{"formula": "Hg2NaAlAs2", "sg": "Ibam", "xc": "PBE+D3", "energy of formation [eV/atom]": -0.20}
{"formula": "monoclinic Ga3AlPAs3", "sg": "Cm, #8", "xc": "DFT (PBE)", "hole mass (harmonic mean over directions) [m_e]": 0.125}
{"formula": "Cu2ScGaO4", "sg": "P-3m1", "xc": "DFT-LDA", "volume [Å³/atom]": 11.5}
{"formula": "tetragonal HfGeO4", "sg": "P-42_1m, #113", "case": "+1.2% (001) biaxial strain", "xc": "PW91", "calculated smallest direct gap [eV]": 2.302}
{"formula": "cubic RbGaO2", "sg": "Fd-3m, #227", "case": "+2% (001) biaxial strain", "xc": "DFT (PBEsol)", "mean electron mass [m_e]": 0.31}
{"formula": "HfTiN", "sg": "Cmmm", "case": "-1.5% uniaxial strain along [100]", "xc": "DFT (PBEsol)", "volume [Å³/atom]": 13.4}
{"formula": "B1 BaSe", "case": "+3.6% strain applied along the [111] axis", "xc": "r2SCAN meta-GGA", "calculated smallest direct gap [eV]": 2.559, "experiment": "unstrained BaSe (NaCl structure, Fm-3m): smallest direct gap = 3.66 eV (2 K, at X)"}
{"formula": "trigonal GaAlAs2", "sg": "P3m1, #156", "xc": "HSE06@PBE", "calculated band gap [eV]": 1.75}
{"formula": "cubic Ni2PdSn", "sg": "Fm-3m, #225", "case": "lattice fixed to that of Ni2CuSn", "xc": "DFT (PBEsol)", "density of states within about 0.2 eV of the Fermi level [states/eV per atom]": 0.546, "mean Fermi velocity [10⁵ m/s]": 6.061, "largest spin moment on one atom [μB]": 0.000}
{"formula": "L12 Fe3Ga", "sg": "Pm-3m, #221", "xc": "revPBE", "net moment [μB/atom]": 1.76}
{"formula": "orthorhombic Cu2NiO4", "sg": "Imma, #74", "case": "-1.5% (001) biaxial strain", "xc": "DFT (PBE)", "density of states within about 0.4 eV of the Fermi level [states/eV per atom]": 0.655, "energy relative to the unstrained cell [meV/atom]": 2.071, "mean in-plane stress, positive in tension [GPa]": -2.329}
{"formula": "beta-MoNi4", "case": "+1.5% (001) biaxial strain", "xc": "DFT (PBE)", "density of states within about 0.2 eV of the Fermi level [states/eV per atom]": 1.045, "energy relative to the unstrained cell [meV/atom]": 3.460, "mean in-plane stress, positive in tension [GPa]": 3.339}